Simulation summary

PBEsol on HSE06 geometries run on magnesia (MgO) (Fm-3m, no. 225), Ga–Sc defect pair (Ga_Mg–Sc_Mg), charge +1, spin 1/2, about C2v symmetry, nucleus: O with 5 Mg at 2.07 to 2.13 Å and 1 Ga at 2.17 Å, 2.17 Å from the atom with the most spin, mean of 2 alike (remark: this charge is never the stable one) finished: ¹⁷O isotropic hyperfine coupling constant = -110 MHz, anisotropic ¹⁷O hyperfine coupling constant b (A∥ = a + 2b) = -10.6 MHz, ¹⁷O NQCC = -1.46 MHz, Voronoi spin population of the atom = 0.078 electrons
DD-PBE0 on HSE06 geometries run on alpha-aluminium oxide (R-3c, no. 167), Ga–vacancy defect pair (Ga_Al–Va_O), charge -1, spin 1/2, about C1 symmetry, nucleus: O with 3 Al at 1.82 to 1.91 Å and 1 Ga at 2.18 Å, 2.18 Å from the atom with the most spin finished: ¹⁷O isotropic hyperfine coupling constant = -39.8 MHz, anisotropic ¹⁷O hyperfine coupling constant b (A∥ = a + 2b) = -3.54 MHz, ¹⁷O NQCC = 1.86 MHz, Voronoi spin population of the atom = 0.027 electrons
PBEsol on HSE06 geometries run on quartz (silicon dioxide) (P3_221, no. 154), Hg substitutional on Si (Hg_Si), charge +1, spin 3/2, about C1 symmetry, nucleus: O with 2 Si at 1.60 to 1.62 Å, 2.54 Å from the atom with the most spin (remark: a lower, rearranged state exists; the ground state is unsure) finished: ¹⁷O isotropic hyperfine coupling constant = -5.77 MHz, anisotropic ¹⁷O hyperfine coupling constant b (A∥ = a + 2b) = -3.04 MHz, ¹⁷O NQCC = -4.72 MHz, Voronoi spin population of the atom = 0.059 electrons
DD-PBE0 on HSE06 geometries run on baddeleyite (zirconium oxide), Si–Ti defect pair (Si_Zr–Ti_Zr), charge +1, spin 1/2, about C1 symmetry, nucleus: O with 3 Zr at 2.03 to 2.21 Å, 2.79 Å from the atom with the most spin (remark: a lower, rearranged state exists) finished: ¹⁷O isotropic hyperfine coupling constant = -4.19 MHz, anisotropic ¹⁷O hyperfine coupling constant b (A∥ = a + 2b) = -4.33 MHz, ¹⁷O NQCC = -0.53 MHz, Voronoi spin population of the atom = 0.025 electrons
PBEsol on HSE06 geometries run on h-BN (P63/mmc), O on N's site next to Si on B's site, at the measured lattice, charge -1, spin 1/2, about C1 symmetry, nucleus: O with 2 B at 1.39 to 1.40 Å, part of the defect, 2.37 Å from the atom with the most spin (remark: this charge is never the stable one) finished: ¹⁷O isotropic hyperfine coupling constant = -73.4 MHz, anisotropic ¹⁷O hyperfine coupling constant b (A∥ = a + 2b) = -8.04 MHz, ¹⁷O NQCC = -5.07 MHz, Voronoi spin population of the atom = 0.071 electrons
DFT-HSE06 run on monoclinic HfO2 (P21/c), Si on Hf's site next to Ta on Hf's site, charge 0, spin 1/2, about C1 symmetry, nucleus: O with 3 Hf at 2.06 to 2.14 Å, 2.72 Å from the atom with the most spin finished: ¹⁷O isotropic hyperfine coupling constant = -33.0 MHz, anisotropic ¹⁷O hyperfine coupling constant b (A∥ = a + 2b) = -3.30 MHz, ¹⁷O NQCC = -0.87 MHz, quadrupole asymmetry parameter = 0.49, Voronoi spin population of the atom = 0.039 electrons, PAW-sphere s spin population of the atom = 0.004 electrons
r²SCAN on HSE06 geometries run on HZO (HfZrO4) (Pc, no. 7), Y–vacancy defect pair (Y_Zr–Va_O), polar orthorhombic phase, Hf and Zr in alternate (001) planes, charge 0, spin 1/2, on the O site with 1 Hf and 2 Zr at a mean 2.11 Å, about C1 symmetry, nucleus: O with 2 Hf at 2.08 to 2.16 Å, 1 Zr at 2.13 Å and 1 Y at 3.00 Å, 4.78 Å from the atom with the most spin (remark: in a test radical the isotropic part was over 25% off the all-electron value) finished: ¹⁷O isotropic hyperfine coupling constant = -10.1 MHz, anisotropic ¹⁷O hyperfine coupling constant b (A∥ = a + 2b) = -3.68 MHz
r²SCAN on HSE06 geometries run on cubic yttrium(III) oxide, N–Si defect pair (N_O–Si_Y), charge -1, spin 1/2, on the Y site with 6 O at a mean 2.28 Å, about C1 symmetry, nucleus: O with 4 Y at 2.21 to 2.30 Å, 4.17 Å from the atom with the most spin (remark: this charge is never the stable one; in a test radical the isotropic part was over 25% off the all-electron value) finished: ¹⁷O isotropic hyperfine coupling constant = -15.5 MHz, anisotropic ¹⁷O hyperfine coupling constant b (A∥ = a + 2b) = -2.88 MHz
r²SCAN on HSE06 geometries run on zinc-blende GaP (F-43m), Cd on Ga's site next to O on P's site, charge -1, spin 1/2, about C3v symmetry, nucleus: O with 3 Ga at 2.05 Å and 1 Cd at 2.43 Å, part of the defect, 2.05 Å from the atom with the most spin (remark: this charge is never the stable one; probably depends on the cell's size; in a test radical the isotropic part was over 25% off the all-electron value) finished: ¹⁷O isotropic hyperfine coupling constant = -376 MHz, anisotropic ¹⁷O hyperfine coupling constant b (A∥ = a + 2b) = -1.21 MHz
r²SCAN on HSE06 geometries run on rutile germanium oxide (P4_2/mnm, no. 136), Tc substitutional on Ge (Tc_Ge), charge -1, spin 1, about D2h symmetry, nucleus: O with 2 Ge at 1.83 to 1.85 Å and 1 Tc at 2.01 Å, 2.01 Å from the atom with the most spin, mean of 4 alike (remark: in a test radical the isotropic part was over 25% off the all-electron value) finished: ¹⁷O isotropic hyperfine coupling constant = -2.95 MHz, anisotropic ¹⁷O hyperfine coupling constant b (A∥ = a + 2b) = -4.33 MHz
DD-PBE0 on HSE06 geometries run on zirconium orthosilicate (ZrSiO4) (I4_1/amd, no. 141), H–H defect pair (H_i–H_i), charge -1, spin 1/2, about C1 symmetry, nucleus: O with 1 Si at 1.61 Å and 2 Zr at 2.22 to 2.23 Å, 2.23 Å from the atom with the most spin (remark: this charge is never the stable one) finished: ¹⁷O isotropic hyperfine coupling constant = 5.18 MHz, anisotropic ¹⁷O hyperfine coupling constant b (A∥ = a + 2b) = -0.90 MHz, Voronoi spin population of the atom = 0.022 electrons
PBEsol on HSE06 geometries run on tetragonal strontium titanium oxide, Mo substitutional on Ti (Mo_Ti), charge 0, spin 1, about C4h symmetry, nucleus: O with 1 Mo at 1.96 Å, 1 Ti at 1.97 Å and 2 Sr at 2.70 to 2.71 Å, 1.96 Å from the atom with the most spin, mean of 4 alike (remark: some of the distortion may be the host's own) finished: ¹⁷O isotropic hyperfine coupling constant = 1.57 MHz, anisotropic ¹⁷O hyperfine coupling constant b (A∥ = a + 2b) = -2.41 MHz, ¹⁷O NQCC = -0.76 MHz, Voronoi spin population of the atom = 0.037 electrons
DFT-HSE06 run on hafnon (hafnium orthosilicate), Si–Si defect pair (Si_Hf–Si_Hf), charge -1, spin 1/2, about C1 symmetry, nucleus: O with 2 Si at 1.60 to 1.63 Å, 2.75 Å from the atom with the most spin (remark: this charge is never the stable one) finished: ¹⁷O isotropic hyperfine coupling constant = -67.8 MHz, anisotropic ¹⁷O hyperfine coupling constant b (A∥ = a + 2b) = -6.56 MHz, ¹⁷O NQCC = -5.44 MHz, quadrupole asymmetry parameter = 0.34, Voronoi spin population of the atom = 0.059 electrons, PAW-sphere s spin population of the atom = 0.007 electrons
r²SCAN on HSE06 geometries run on A-lanthanum(III) oxide, Ge–N defect pair (Ge_La–N_O), charge +3, spin 1/2, on the O site with 4 La at a mean 2.39 Å, about C1 symmetry, nucleus: O with 5 La at 2.42 to 2.99 Å, 3.08 Å from the atom with the most spin (remark: in a test radical the isotropic part was over 25% off the all-electron value) finished: ¹⁷O isotropic hyperfine coupling constant = -8.89 MHz, anisotropic ¹⁷O hyperfine coupling constant b (A∥ = a + 2b) = -6.07 MHz
DFT-HSE06 run on beta-Ga2O3 (C2/m), K on Ga's site, charge +2, spin 2, on the Ga site with 4 O at a mean 1.84 Å, about C1 symmetry, nucleus: O with 2 Ga at 1.97 to 1.99 Å and 1 K at 2.23 Å, with the most spin (remark: a lower, rearranged state exists; the ground state is unsure) finished: ¹⁷O isotropic hyperfine coupling constant = -12.4 MHz, anisotropic ¹⁷O hyperfine coupling constant b (A∥ = a + 2b) = -32.7 MHz, ¹⁷O NQCC = -13.7 MHz, quadrupole asymmetry parameter = 0.31, Voronoi spin population of the atom = 0.857 electrons, PAW-sphere s spin population of the atom = 0.012 electrons
r²SCAN on HSE06 geometries run on 4H-silicon carbide, C–O defect pair (C_Si–O_C), 4H polytype, charge +1, spin 1/2, on the hexagonal site of C and the quasi-cubic site of Si, about Cs symmetry, nucleus: O with 3 Si at 1.83 Å, part of the defect, 2.79 Å from the atom with the most spin (remark: in a test radical the isotropic part was over 25% off the all-electron value) finished: ¹⁷O isotropic hyperfine coupling constant = -35.2 MHz, anisotropic ¹⁷O hyperfine coupling constant b (A∥ = a + 2b) = -1.54 MHz